Computed values

Task: estimate the PBE result for the point defect Se_S⁰ (site 3 of 4) in a sheet of HfSn₂S₄Se₂ (27-atom host supercell) (remark: doubtful).
Answer: electron affinity 5.7 eV

Q: What does LDA give for the (11-20) surface of Cd2SSe [R3m] (4.3 Å film)?
A: The electron affinity is 4.2 eV.

Task: estimate the PBE result for the trigonal MgBeO₂ (112̄0) surface [P3m1] (slab thickness = 10.5 Å).
Answer: electron affinity 1.8 eV

Task: estimate the LDA result for the orthorhombic perovskite magnesium metagermanate (100) surface (slab thickness = 10.3 Å).
Answer: electron affinity 4.6 eV